Relaxed structures from a DFT study of an As vacancy near the interface of pseudomorphic In0.5Ga0.5As on InP(001)

They can include metastable forms and reference structures, such as a clean host or a free molecule. Learned potentials proposed many of the starting structures, and made any amorphous part.

A periodic cell (As55Ga24In72P40, charge +1), relaxed in r2SCAN:
191
Lattice="11.8138 0 0 0 11.8138 0 0 0 35.5036" pbc="T T T"
As 4.369 1.571 0.768
As 10.275 1.571 0.767
As 1.528 4.337 0.768
As 7.434 4.338 0.768
As 4.369 7.477 0.767
As 10.275 7.478 0.768
As 1.527 10.244 0.768
As 7.434 10.244 0.767
In 0.002 0.009 2.206
In 5.909 0.007 2.205
Ga 2.954 2.961 2.242
Ga 8.861 2.961 2.241
In 0.001 5.915 2.205
In 5.908 5.916 2.207
Ga 2.954 8.867 2.242
Ga 8.86 8.868 2.242
As 1.603 1.47 3.695
As 7.511 1.469 3.692
As 4.305 4.459 3.692
As 10.213 4.459 3.693
As 1.603 7.375 3.693
As 7.509 7.379 3.696
As 4.308 10.365 3.694
As 10.212 10.367 3.692
In 0.008 2.973 5.144
In 5.914 2.97 5.138
In 0.006 8.878 5.138
In 5.915 8.881 5.149
Ga 2.961 0.016 5.17
Ga 8.867 0.018 5.171
Ga 2.959 5.923 5.171
Ga 8.867 5.924 5.17
As 4.327 1.499 6.627
As 10.232 1.5 6.631
As 1.596 4.449 6.635
As 7.502 4.447 6.625
As 4.323 7.405 6.63
As 10.234 7.407 6.628
As 1.595 10.353 6.625
As 7.506 10.361 6.637
In 0.015 0.025 8.095
In 5.92 0.035 8.107
Ga 2.97 2.978 8.085
Ga 8.87 2.983 8.083
In 0.014 5.939 8.103
In 5.918 5.929 8.096
Ga 2.961 8.885 8.084
Ga 8.879 8.888 8.086
As 1.614 1.505 9.561
As 7.512 1.529 9.575
As 4.325 4.452 9.57
As 10.226 4.458 9.564
As 1.609 7.421 9.576
As 7.514 7.42 9.554
As 4.321 10.358 9.561
As 10.245 10.358 9.572
Ga 2.977 0.032 11.018
Ga 8.881 0.037 11.004
In 0.025 2.992 11.016
Ga 2.973 5.939 11.024
Ga 8.875 5.954 11.01
In 5.915 8.883 11.026
In 5.928 3.007 11.06
In 0.03 8.899 11.06
As 4.339 1.491 12.503
As 10.247 1.505 12.481
As 1.607 4.476 12.495
As 7.495 4.545 12.522
As 4.34 7.401 12.514
As 10.231 7.409 12.508
As 1.654 10.37 12.531
As 7.509 10.384 12.474
Ga 2.976 2.989 13.926
Ga 8.899 3.044 13.876
Ga 8.829 8.886 13.92
In 0.052 0.054 13.955
In 0.024 5.948 13.98
Ga 3.027 8.879 13.998
In 5.907 11.803 13.976
In 5.92 6.007 14.075
As 7.494 1.594 15.345
As 1.633 1.54 15.428
As 4.325 4.42 15.439
As 10.224 4.453 15.419
As 1.615 7.442 15.442
As 10.255 10.303 15.391
As 7.493 7.566 15.547
As 4.42 10.306 15.535
Ga 9.178 0.326 16.506
Ga 2.998 0.024 16.838
Ga 8.86 5.959 16.839
In 0.037 3.016 16.9
Ga 2.98 5.939 16.856
In 5.918 2.978 16.954
In 0.032 8.889 16.961
In 6.084 9.088 17.294
As 4.466 1.291 18.348
As 10.3 1.406 18.333
As 7.459 4.564 18.336
As 4.402 7.318 18.344
As 10.212 7.362 18.346
As 1.592 10.449 18.341
As 1.567 4.551 18.359
In 6.031 11.437 19.739
In 8.634 8.885 19.849
In 2.974 2.883 19.888
In 8.799 2.93 19.885
In 11.759 5.907 19.948
In 2.936 8.81 19.918
In 11.807 11.758 19.925
In 5.861 5.876 19.954
P 7.328 1.335 21.246
P 10.245 10.283 21.305
P 1.444 1.466 21.368
P 4.413 4.358 21.387
P 10.311 4.366 21.37
P 1.432 7.372 21.393
P 7.321 7.366 21.413
P 4.435 10.268 21.376
In 5.89 2.836 22.812
In 2.941 11.785 22.826
In 8.829 11.793 22.826
In 11.794 2.924 22.882
In 2.926 5.866 22.853
In 8.842 5.862 22.852
In 5.863 8.826 22.921
In 11.741 8.829 22.851
P 4.406 1.425 24.325
P 10.304 1.437 24.317
P 1.455 4.403 24.337
P 7.352 4.356 24.283
P 4.388 7.331 24.348
P 10.297 7.346 24.332
P 1.439 10.311 24.291
P 7.371 10.32 24.332
In 2.939 2.92 25.812
In 8.835 2.921 25.807
In 5.888 5.845 25.796
In 11.791 5.882 25.818
In 2.908 8.834 25.805
In 8.832 8.835 25.822
In 5.889 11.78 25.821
In 11.792 11.783 25.802
P 1.453 1.445 27.276
P 7.361 1.45 27.287
P 4.412 4.396 27.287
P 10.311 4.402 27.278
P 7.355 7.339 27.27
P 1.448 7.359 27.289
P 4.398 10.306 27.276
P 10.32 10.312 27.283
In 5.892 2.929 28.775
In 11.796 2.93 28.762
In 2.938 5.885 28.767
In 8.841 5.884 28.769
In 5.883 8.828 28.755
In 11.793 8.842 28.775
In 2.935 11.791 28.769
In 8.845 11.792 28.77
P 4.406 1.463 30.243
P 10.316 1.466 30.241
P 1.464 4.402 30.238
P 7.372 4.403 30.245
P 4.407 7.371 30.242
P 10.311 7.371 30.242
P 1.465 10.311 30.245
P 7.367 10.303 30.231
In 2.941 2.941 31.744
In 8.85 2.941 31.747
In 5.895 5.894 31.706
In 11.802 5.893 31.703
In 2.942 8.847 31.746
In 8.845 8.848 31.743
In 5.896 11.796 31.701
In 11.802 11.802 31.706
P 1.459 1.444 33.204
P 7.365 1.441 33.201
P 4.424 4.443 33.203
P 10.332 4.444 33.203
P 1.458 7.35 33.203
P 7.365 7.351 33.204
P 4.425 10.35 33.203
P 10.33 10.35 33.201
In 5.902 2.949 34.659
In 11.809 2.951 34.66
In 2.948 5.904 34.713
In 8.855 5.904 34.713
In 5.902 8.857 34.661
In 11.808 8.858 34.659
In 2.949 11.811 34.713
In 8.855 11.811 34.712

A periodic cell (As55Ga24In72P40, charge +3), relaxed in HSE06:
191
Lattice="11.8138 0 0 0 11.8138 0 0 0 35.5036" pbc="T T T"
As 4.375 1.568 0.748
As 10.282 1.568 0.749
As 1.53 4.342 0.749
As 7.437 4.343 0.749
As 4.375 7.474 0.749
As 10.282 7.475 0.749
As 1.53 10.249 0.749
As 7.437 10.25 0.748
In 0.002 0.005 2.18
In 5.909 0.004 2.18
Ga 2.955 2.957 2.215
Ga 8.862 2.959 2.215
In 0.002 5.911 2.18
In 5.909 5.911 2.181
Ga 2.955 8.864 2.215
Ga 8.861 8.865 2.215
As 1.599 1.464 3.666
As 7.506 1.465 3.664
As 4.31 4.454 3.665
As 10.217 4.454 3.665
As 1.599 7.371 3.665
As 7.505 7.372 3.666
As 4.311 10.361 3.664
As 10.217 10.362 3.665
Ga 2.958 0.007 5.131
Ga 8.865 0.011 5.13
In 0.003 2.962 5.101
In 5.91 2.961 5.1
Ga 2.956 5.914 5.131
Ga 8.864 5.916 5.131
In 0.003 8.868 5.099
In 5.908 8.868 5.102
As 4.326 1.49 6.593
As 10.233 1.491 6.594
As 1.587 4.435 6.593
As 7.494 4.436 6.59
As 4.324 7.395 6.593
As 10.233 7.397 6.592
As 1.588 10.341 6.59
As 7.493 10.346 6.589
In 0.01 0.014 8.042
In 5.913 0.013 8.045
Ga 2.959 2.965 8.033
Ga 8.866 2.971 8.033
In 0.007 5.919 8.045
In 5.909 5.914 8.043
Ga 2.953 8.869 8.034
Ga 8.864 8.877 8.026
As 1.599 1.493 9.521
As 7.502 1.502 9.52
As 4.316 4.439 9.524
As 10.228 4.442 9.523
As 1.598 7.395 9.527
As 7.502 7.404 9.509
As 4.316 10.346 9.517
As 10.229 10.348 9.514
Ga 8.88 0.03 10.942
Ga 8.868 5.937 10.944
Ga 2.965 0.017 10.955
In 0.016 2.974 10.969
In 5.905 2.966 10.972
Ga 2.955 5.912 10.969
In 5.898 8.86 10.956
In 11.81 8.869 10.963
As 7.494 4.479 12.433
As 1.59 10.355 12.438
As 7.496 10.365 12.411
As 4.323 1.481 12.461
As 10.243 1.488 12.451
As 1.591 4.451 12.468
As 4.326 7.382 12.462
As 10.236 7.382 12.459
Ga 8.891 3.022 13.832
Ga 8.853 8.898 13.82
In 0.041 0.033 13.905
In 5.932 0.003 13.884
Ga 2.96 2.965 13.891
In 0.008 5.92 13.937
In 5.905 5.906 13.931
Ga 2.93 8.855 13.862
As 7.485 1.577 15.326
As 1.61 1.514 15.413
As 4.314 4.407 15.411
As 10.224 4.421 15.402
As 1.598 7.416 15.407
As 7.562 7.429 15.395
As 10.247 10.288 15.368
As 4.292 10.363 15.36
Ga 9.189 0.327 16.479
In 5.601 8.546 16.614
Ga 2.917 5.875 16.833
Ga 8.858 5.886 16.849
Ga 2.933 11.81 16.847
In 0 2.962 16.887
In 5.934 2.996 16.905
In 0.042 8.887 16.909
As 4.406 1.371 18.307
As 10.29 7.301 18.313
As 10.269 1.377 18.367
As 1.526 4.502 18.35
As 7.451 4.54 18.35
As 4.315 7.235 18.407
As 1.556 10.435 18.352
In 2.949 2.945 19.921
In 8.849 2.981 19.908
In 2.909 8.854 19.931
In 0.011 5.885 19.975
In 5.904 5.86 19.977
In 0.027 11.798 19.953
In 9.124 8.539 20.25
In 5.613 0.239 20.278
P 1.467 1.486 21.407
P 7.417 1.499 21.436
P 4.429 4.387 21.42
P 10.338 4.397 21.412
P 1.459 7.391 21.424
P 10.355 10.347 21.442
P 7.322 7.353 21.478
P 4.396 10.253 21.472
In 2.905 0 22.941
In 0.001 2.945 22.93
In 8.867 5.849 22.947
In 2.946 5.89 22.903
In 5.894 2.96 22.964
In 0.017 8.839 22.969
In 5.907 8.855 23.015
In 8.849 11.796 22.961
P 4.418 1.456 24.373
P 10.337 1.467 24.375
P 1.475 4.425 24.367
P 7.38 4.413 24.401
P 4.409 7.353 24.385
P 10.324 7.364 24.375
P 1.468 10.33 24.401
P 7.386 10.336 24.412
In 5.891 0 25.893
In 2.945 2.948 25.87
In 8.864 2.933 25.89
In 0 5.892 25.871
In 5.896 5.897 25.889
In 2.951 8.843 25.889
In 8.866 8.84 25.893
In 11.801 11.811 25.89
P 1.473 1.471 27.322
P 7.377 1.467 27.33
P 4.422 4.417 27.324
P 10.337 4.423 27.322
P 1.467 7.37 27.324
P 7.377 7.371 27.327
P 4.424 10.327 27.328
P 10.334 10.328 27.33
In -0.001 2.948 28.813
In 5.902 2.948 28.817
In 2.948 5.898 28.815
In 8.859 5.897 28.816
In 5.904 8.853 28.816
In 11.813 8.852 28.816
In 2.947 11.808 28.816
In 8.855 11.804 28.82
P 4.421 1.478 30.264
P 10.329 1.479 30.262
P 1.478 4.417 30.266
P 7.385 4.417 30.265
P 4.42 7.384 30.262
P 10.328 7.384 30.264
P 1.478 10.324 30.265
P 7.384 10.322 30.267
In 5.905 5.904 31.726
In 11.812 5.903 31.727
In 5.904 11.81 31.728
In 11.811 11.811 31.726
In 2.952 2.95 31.765
In 8.859 2.949 31.764
In 2.952 8.856 31.764
In 8.859 8.855 31.766
P 1.469 1.452 33.205
P 7.376 1.453 33.204
P 4.434 4.45 33.204
P 10.34 4.449 33.205
P 1.469 7.36 33.205
P 7.375 7.359 33.205
P 4.433 10.356 33.205
P 10.341 10.357 33.204
In 2.953 0 34.704
In 8.861 0 34.704
In 0 2.953 34.654
In 5.907 2.954 34.654
In 2.953 5.907 34.704
In 8.86 5.907 34.704
In 0 8.861 34.654
In 5.907 8.86 34.655

A periodic cell (As55Ga24In72P40, charge +2, net moment 1 μB), relaxed in HSE06:
191
Lattice="11.8138 0 0 0 11.8138 0 0 0 35.5036" pbc="T T T"
As 4.375 1.567 0.748
As 10.282 1.567 0.748
As 1.53 4.342 0.748
As 7.436 4.343 0.748
As 4.375 7.473 0.748
As 10.281 7.474 0.748
As 1.53 10.249 0.748
As 7.437 10.25 0.748
In 0.003 0.005 2.184
In 5.909 0.004 2.183
Ga 2.955 2.958 2.218
Ga 8.862 2.959 2.217
In 0.002 5.912 2.183
In 5.909 5.912 2.185
Ga 2.955 8.865 2.218
Ga 8.861 8.866 2.218
As 1.6 1.466 3.672
As 7.507 1.466 3.67
As 4.311 4.454 3.671
As 10.218 4.454 3.671
As 1.599 7.372 3.67
As 7.506 7.374 3.672
As 4.312 10.36 3.67
As 10.218 10.362 3.67
Ga 2.959 0.008 5.141
Ga 8.866 0.012 5.141
In 0.005 2.964 5.114
In 5.911 2.962 5.112
Ga 2.957 5.915 5.141
Ga 8.865 5.917 5.141
In 0.004 8.87 5.111
In 5.91 8.87 5.115
As 4.328 1.49 6.604
As 10.234 1.492 6.605
As 1.589 4.438 6.605
As 7.495 4.438 6.6
As 4.325 7.396 6.604
As 10.235 7.398 6.604
As 1.589 10.343 6.601
As 7.496 10.349 6.603
Ga 8.867 8.878 8.048
In 0.012 0.015 8.061
In 5.915 0.016 8.067
Ga 2.962 2.966 8.052
Ga 8.868 2.972 8.05
In 0.008 5.922 8.066
In 5.911 5.916 8.062
Ga 2.956 8.871 8.052
As 1.602 1.495 9.537
As 7.505 1.507 9.539
As 4.32 4.44 9.54
As 10.229 4.443 9.539
As 1.6 7.401 9.544
As 7.503 7.406 9.527
As 4.319 10.347 9.534
As 10.235 10.349 9.534
Ga 2.968 0.018 10.982
Ga 8.882 0.031 10.969
In 0.017 2.976 10.992
In 5.912 2.975 11.003
Ga 2.958 5.916 10.991
Ga 8.87 5.938 10.972
In 0.007 8.876 10.997
In 5.901 8.863 10.986
As 7.498 10.369 12.434
As 4.329 1.482 12.479
As 10.246 1.49 12.47
As 1.594 4.455 12.483
As 7.495 4.491 12.466
As 4.329 7.382 12.483
As 10.237 7.388 12.477
As 1.605 10.358 12.473
In 0.043 0.036 13.937
In 5.93 0.002 13.92
Ga 2.964 2.969 13.913
Ga 8.893 3.022 13.863
Ga 2.951 8.855 13.91
Ga 8.852 8.898 13.857
In 0.011 5.925 13.96
In 5.904 5.923 13.979
As 7.486 1.577 15.349
As 1.617 1.52 15.43
As 4.318 4.405 15.432
As 10.227 4.429 15.419
As 1.597 7.421 15.429
As 7.552 7.448 15.428
As 10.251 10.292 15.387
As 4.319 10.354 15.406
Ga 9.169 0.308 16.523
In 5.716 8.663 16.781
Ga 2.961 0.013 16.868
In 0.016 2.979 16.905
In 5.92 2.977 16.94
Ga 2.923 5.882 16.851
Ga 8.874 5.913 16.87
In 0.024 8.874 16.946
As 4.452 1.317 18.349
As 10.284 1.392 18.368
As 1.533 4.514 18.377
As 7.451 4.543 18.353
As 4.321 7.24 18.413
As 10.229 7.354 18.358
As 1.562 10.437 18.355
In 2.978 2.908 19.917
In 8.836 2.966 19.916
In 2.919 8.852 19.945
In 5.903 5.867 19.989
In 11.781 5.918 19.971
In 8.809 8.821 20.024
In 5.899 11.732 20.04
In 0.013 11.785 19.96
P 1.464 1.481 21.4
P 7.396 1.454 21.388
P 4.425 4.378 21.415
P 10.333 4.394 21.404
P 1.45 7.388 21.419
P 4.416 10.261 21.447
P 10.315 10.327 21.4
P 7.328 7.369 21.457
In 5.893 2.916 22.912
In 11.812 2.942 22.915
In 2.94 5.884 22.887
In 8.863 5.871 22.905
In 11.791 8.839 22.92
In 2.931 11.809 22.896
In 8.859 11.807 22.915
In 5.887 8.835 22.978
P 4.417 1.448 24.362
P 10.334 1.465 24.365
P 1.471 4.42 24.361
P 7.374 4.402 24.355
P 4.4 7.345 24.38
P 10.317 7.363 24.364
P 1.461 10.327 24.356
P 7.383 10.333 24.373
In 2.946 2.941 25.85
In 8.855 2.938 25.857
In 5.898 5.879 25.854
In 11.807 5.893 25.852
In 2.934 8.845 25.855
In 8.852 8.846 25.861
In 5.898 11.8 25.861
In 11.807 11.803 25.856
P 1.47 1.464 27.308
P 7.374 1.465 27.311
P 4.422 4.412 27.312
P 10.33 4.42 27.308
P 1.462 7.37 27.312
P 7.372 7.364 27.305
P 4.418 10.323 27.306
P 10.332 10.325 27.31
In 5.902 2.942 28.797
In 11.809 2.944 28.791
In 2.947 5.896 28.794
In 8.854 5.897 28.795
In 5.898 8.847 28.789
In 11.806 8.851 28.797
In 2.947 11.804 28.795
In 8.855 11.804 28.795
P 7.38 10.319 30.25
P 4.419 1.474 30.255
P 10.326 1.476 30.252
P 1.475 4.414 30.253
P 7.383 4.415 30.254
P 4.418 7.381 30.252
P 10.324 7.382 30.254
P 1.476 10.322 30.254
In 5.903 5.902 31.713
In 11.81 5.902 31.713
In 5.904 11.806 31.713
In 11.81 11.809 31.713
In 2.95 2.948 31.751
In 8.857 2.948 31.751
In 2.95 8.855 31.751
In 8.855 8.855 31.751
P 1.467 1.452 33.199
P 7.375 1.451 33.198
P 4.432 4.448 33.198
P 10.339 4.448 33.199
P 1.467 7.358 33.199
P 7.373 7.358 33.199
P 4.432 10.354 33.199
P 10.338 10.355 33.198
In -0.001 2.953 34.65
In 5.906 2.953 34.649
In 11.812 8.86 34.649
In 2.953 -0.001 34.698
In 8.86 0 34.698
In 2.953 5.906 34.698
In 8.86 5.907 34.698
In 5.906 8.859 34.65

A periodic cell (As55Ga24In72P40, charge +1), relaxed in HSE06:
191
Lattice="11.8138 0 0 0 11.8138 0 0 0 35.5036" pbc="T T T"
As 4.373 1.562 0.747
As 10.28 1.563 0.746
As 1.527 4.34 0.747
As 7.434 4.34 0.747
As 4.373 7.469 0.747
As 10.279 7.47 0.747
As 1.527 10.246 0.747
As 7.434 10.247 0.747
In 0.004 0.006 2.19
In 5.911 0.004 2.19
Ga 2.956 2.958 2.222
Ga 8.863 2.958 2.222
In 0.003 5.912 2.189
In 5.911 5.913 2.191
Ga 2.957 8.864 2.223
Ga 8.862 8.866 2.223
As 1.6 1.469 3.681
As 7.508 1.468 3.678
As 4.312 4.455 3.679
As 10.22 4.455 3.679
As 1.601 7.374 3.679
As 7.507 7.377 3.682
As 4.315 10.361 3.68
As 10.219 10.363 3.678
In 0.01 2.97 5.134
In 5.916 2.967 5.128
In 0.009 8.875 5.128
In 5.917 8.877 5.138
Ga 2.963 0.013 5.157
Ga 8.87 0.016 5.158
Ga 2.962 5.92 5.158
Ga 8.87 5.921 5.157
As 4.333 1.496 6.62
As 10.238 1.497 6.623
As 1.594 4.446 6.626
As 7.5 4.445 6.617
As 4.33 7.402 6.622
As 10.241 7.404 6.62
As 1.593 10.35 6.618
As 7.504 10.359 6.628
In 0.017 0.022 8.089
In 5.923 0.032 8.1
Ga 2.972 2.976 8.081
Ga 8.873 2.98 8.078
In 0.016 5.936 8.097
In 5.92 5.926 8.09
Ga 2.963 8.882 8.079
Ga 8.881 8.886 8.08
As 1.611 1.502 9.56
As 7.51 1.525 9.573
As 4.332 4.45 9.569
As 10.233 4.455 9.562
As 1.606 7.417 9.574
As 7.511 7.418 9.552
As 4.329 10.355 9.559
As 10.251 10.355 9.57
Ga 2.98 0.029 11.018
Ga 8.883 0.035 11.005
In 0.027 2.989 11.017
Ga 2.975 5.936 11.026
Ga 8.878 5.952 11.01
In 5.917 8.88 11.026
In 5.931 3.004 11.058
In 0.032 8.897 11.059
As 4.346 1.49 12.508
As 10.253 1.503 12.487
As 1.605 4.472 12.5
As 7.493 4.541 12.524
As 4.346 7.4 12.519
As 10.238 7.408 12.512
As 1.653 10.366 12.533
As 7.507 10.381 12.478
Ga 2.979 2.986 13.934
Ga 8.9 3.042 13.884
Ga 8.832 8.884 13.927
In 0.057 0.051 13.958
In 0.026 5.945 13.985
Ga 3.028 8.878 14.006
In 5.911 11.801 13.98
In 5.923 6.002 14.076
As 1.63 1.536 15.438
As 7.491 1.592 15.355
As 4.332 4.42 15.45
As 10.232 4.452 15.43
As 10.264 10.303 15.398
As 1.612 7.438 15.452
As 4.426 10.309 15.544
As 7.493 7.558 15.554
Ga 9.186 0.33 16.518
Ga 2.996 0.021 16.855
In 0.042 3.016 16.91
Ga 2.98 5.935 16.871
Ga 8.861 5.954 16.856
In 5.919 2.975 16.964
In 0.031 8.886 16.97
In 6.071 9.066 17.289
As 4.469 1.294 18.364
As 10.309 1.415 18.351
As 1.565 4.544 18.376
As 7.455 4.556 18.354
As 4.399 7.316 18.368
As 10.212 7.368 18.362
As 1.587 10.44 18.358
In 6.019 11.452 19.774
In 2.975 2.882 19.905
In 8.802 2.93 19.902
In 2.933 8.811 19.936
In 8.634 8.884 19.868
In 11.808 11.758 19.939
In 5.864 5.873 19.97
In 11.758 5.908 19.959
P 7.334 1.339 21.265
P 10.245 10.286 21.317
P 1.446 1.462 21.38
P 4.413 4.357 21.401
P 10.312 4.369 21.382
P 1.432 7.369 21.405
P 7.321 7.364 21.425
P 4.431 10.265 21.394
In 5.891 2.839 22.824
In 2.939 11.784 22.841
In 8.831 11.79 22.839
In 11.795 2.923 22.888
In 2.926 5.864 22.863
In 8.842 5.862 22.862
In 5.864 8.822 22.93
In 11.741 8.829 22.858
P 4.407 1.424 24.331
P 10.306 1.436 24.323
P 1.455 4.4 24.343
P 7.353 4.357 24.292
P 10.298 7.346 24.337
P 1.438 10.308 24.299
P 7.371 10.317 24.338
P 4.388 7.33 24.354
In 2.939 2.919 25.815
In 8.837 2.92 25.81
In 5.889 5.845 25.8
In 11.791 5.88 25.82
In 2.909 8.832 25.808
In 8.833 8.833 25.824
In 5.889 11.778 25.824
In 11.793 11.781 25.806
P 1.455 1.444 27.276
P 7.363 1.448 27.285
P 4.412 4.394 27.286
P 10.313 4.4 27.278
P 7.356 7.338 27.271
P 1.449 7.357 27.288
P 4.4 10.304 27.276
P 10.32 10.31 27.282
In 5.893 2.926 28.77
In 11.798 2.929 28.758
In 2.939 5.883 28.763
In 8.843 5.882 28.764
In 5.885 8.827 28.752
In 11.795 8.839 28.77
In 2.936 11.789 28.764
In 8.846 11.79 28.766
P 4.408 1.46 30.235
P 10.318 1.463 30.233
P 1.465 4.401 30.23
P 7.373 4.402 30.236
P 4.409 7.368 30.234
P 10.313 7.368 30.234
P 1.466 10.309 30.236
P 7.369 10.302 30.224
In 2.942 2.938 31.731
In 8.852 2.938 31.733
In 5.897 5.892 31.696
In 11.804 5.891 31.694
In 2.944 8.845 31.732
In 8.847 8.845 31.73
In 5.898 11.794 31.692
In 11.804 11.8 31.697
P 1.461 1.444 33.189
P 7.368 1.441 33.186
P 4.425 4.438 33.188
P 10.334 4.439 33.188
P 1.461 7.349 33.188
P 7.367 7.35 33.189
P 4.427 10.345 33.188
P 10.331 10.345 33.186
In 5.904 2.947 34.642
In 11.811 2.948 34.644
In 5.903 8.854 34.644
In 11.809 8.855 34.643
In 2.95 5.901 34.691
In 8.857 5.902 34.691
In 2.951 11.808 34.691
In 8.857 11.808 34.69

A periodic cell (As55Ga24In72P40, net moment 1 μB), relaxed in HSE06:
191
Lattice="11.8138 0 0 0 11.8138 0 0 0 35.5036" pbc="T T T"
As 4.372 1.564 0.746
As 10.279 1.565 0.747
As 1.527 4.341 0.747
As 7.433 4.342 0.746
As 4.372 7.471 0.747
As 10.278 7.472 0.746
As 1.526 10.248 0.746
As 7.434 10.248 0.746
In 5.905 0.002 2.19
In 11.812 0.003 2.191
Ga 2.951 2.956 2.222
Ga 8.858 2.957 2.222
In 5.905 5.909 2.191
In 11.812 5.91 2.189
Ga 2.95 8.863 2.222
Ga 8.857 8.863 2.222
As 1.594 1.466 3.678
As 7.501 1.466 3.676
As 4.306 4.451 3.678
As 10.213 4.452 3.677
As 1.593 7.372 3.677
As 7.5 7.374 3.679
As 4.306 10.358 3.676
As 10.212 10.359 3.677
In 5.906 2.96 5.132
In 11.812 2.963 5.133
In 5.904 8.87 5.134
In 11.811 8.868 5.132
Ga 2.953 0.007 5.159
Ga 8.858 0.01 5.157
Ga 2.951 5.915 5.158
Ga 8.858 5.916 5.158
As 4.322 1.487 6.619
As 10.226 1.489 6.617
As 1.581 4.441 6.619
As 7.488 4.439 6.616
As 4.318 7.395 6.618
As 10.225 7.397 6.619
As 1.581 10.345 6.616
As 7.486 10.351 6.618
In 0 0.014 8.091
In 5.907 0.016 8.103
Ga 2.955 2.967 8.078
Ga 8.86 2.969 8.079
In 0 5.923 8.097
In 5.904 5.917 8.093
Ga 2.948 8.872 8.08
Ga 8.855 8.877 8.078
As 1.591 1.498 9.554
As 7.496 1.509 9.566
As 4.313 4.438 9.561
As 10.219 4.441 9.559
As 1.588 7.406 9.565
As 7.492 7.408 9.553
As 4.311 10.342 9.559
As 10.219 10.349 9.556
Ga 2.954 0.019 11.017
Ga 8.864 0.025 11.016
In 0.009 2.977 11.031
In 5.908 2.983 11.05
Ga 2.954 5.922 11.025
Ga 8.858 5.933 11.013
In 5.891 8.862 11.039
In 11.806 8.881 11.038
As 4.322 1.48 12.498
As 10.237 1.492 12.499
As 1.586 4.462 12.505
As 7.473 4.509 12.509
As 4.314 7.376 12.518
As 10.224 7.387 12.501
As 1.594 10.36 12.497
As 7.487 10.367 12.477
Ga 2.959 2.972 13.947
Ga 8.879 3.033 13.903
Ga 8.811 8.856 13.923
In 0.041 0.038 13.981
In 0.003 5.93 14.001
Ga 2.954 8.868 13.968
In 5.88 11.786 13.979
In 5.901 5.961 14.068
As 7.468 1.573 15.359
As 10.243 10.281 15.4
As 1.618 1.527 15.46
As 4.314 4.394 15.463
As 10.208 4.45 15.453
As 1.581 7.425 15.463
As 7.466 7.514 15.51
As 4.331 10.292 15.462
Ga 9.16 0.304 16.532
Ga 3.012 0.013 16.873
In 0.015 3 16.932
Ga 2.949 5.908 16.89
Ga 8.85 5.985 16.885
In 5.898 2.942 16.995
In 11.807 8.862 17.003
In 6.003 9.072 17.165
As 4.388 7.3 18.334
As 4.552 1.193 18.416
As 10.286 1.389 18.37
As 1.542 4.523 18.399
As 7.449 4.549 18.354
As 10.111 7.457 18.433
As 1.581 10.431 18.355
In 6.259 11.322 19.808
In 3.03 2.856 19.886
In 8.804 2.944 19.923
In 11.731 5.96 19.942
In 2.964 8.816 19.924
In 8.517 9.152 19.912
In 5.881 5.908 19.962
In 0.015 11.759 19.959
P 7.351 1.383 21.319
P 1.477 1.475 21.381
P 4.436 4.372 21.392
P 10.33 4.389 21.384
P 1.45 7.381 21.4
P 7.354 7.395 21.411
P 4.472 10.275 21.374
P 10.313 10.306 21.389
In 5.918 2.88 22.841
In 2.941 5.871 22.845
In 8.852 5.892 22.846
In 2.982 11.787 22.82
In 8.871 0.013 22.854
In 0.005 2.94 22.877
In 5.874 8.815 22.918
In 11.794 8.845 22.881
P 4.428 1.442 24.333
P 10.341 1.467 24.348
P 1.475 4.414 24.346
P 7.379 4.394 24.313
P 10.322 7.359 24.341
P 1.488 10.328 24.319
P 7.387 10.328 24.33
P 4.399 7.333 24.36
In 2.956 2.928 25.809
In 8.857 2.943 25.814
In 5.905 5.864 25.806
In 11.807 5.892 25.816
In 2.939 8.842 25.816
In 8.849 8.849 25.811
In 0.009 11.795 25.806
In 5.911 11.788 25.811
P 1.476 1.458 27.288
P 7.38 1.461 27.286
P 4.427 4.405 27.291
P 10.332 4.417 27.292
P 1.466 7.367 27.294
P 7.374 7.359 27.279
P 4.426 10.319 27.285
P 10.339 10.322 27.282
In 5.906 2.934 28.765
In 11.812 2.938 28.76
In 2.951 5.891 28.762
In 8.855 5.896 28.764
In 5.903 8.84 28.756
In 11.807 8.848 28.765
In 2.954 11.797 28.764
In 8.861 11.8 28.759
P 4.422 1.469 30.241
P 10.329 1.472 30.237
P 1.477 4.411 30.238
P 7.384 4.411 30.238
P 4.421 7.377 30.237
P 10.325 7.38 30.24
P 1.477 10.318 30.238
P 7.385 10.316 30.232
In 2.951 2.944 31.731
In 8.859 2.944 31.73
In 5.904 5.897 31.695
In 11.811 5.898 31.694
In 2.951 8.85 31.73
In 8.856 8.853 31.731
In 5.907 11.801 31.693
In 11.812 11.805 31.694
P 1.467 1.449 33.191
P 7.375 1.448 33.189
P 4.432 4.444 33.19
P 10.339 4.445 33.19
P 1.467 7.355 33.19
P 7.373 7.356 33.19
P 4.433 10.35 33.19
P 10.338 10.352 33.19
In 5.905 2.949 34.642
In 11.812 2.95 34.643
In 5.904 8.856 34.644
In 11.811 8.857 34.642
In 2.951 5.903 34.691
In 8.858 5.904 34.69
In 2.952 11.81 34.69
In 8.859 11.811 34.691
